Calculated properties

compound	space group	theory	result
monoclinic Ti6C3O2N	C2/m	r²SCAN	electrons per atom (filled shells, N 2p) 4.2; band centre from the Fermi level (filled shells, N 2p) -5.16 eV
tetragonal Y5Au4Ga	P4/mmm	r²SCAN	interband ε2 (0.5 eV) 83; interband ε2 (0.75 eV) 61; interband ε2 (1 eV) 28; interband ε2 (1.25 eV) 17; interband ε2 (1.5 eV) 13; interband ε2 (2 eV) 12